Simulation summary

SiGe (space group Cm); r²SCAN+rVV10 (remark: doubtful: it includes the strain energy of another functional's geometry); formation energy per atom 0.02 eV/atom
InAlSb2 (space group P3m1), -0.75% [11-20] uniaxial strain; DFT (PBEsol); E_strained − E_unstrained 0.378 meV/atom; uniaxial stress σ (positive in tension) -0.512 GPa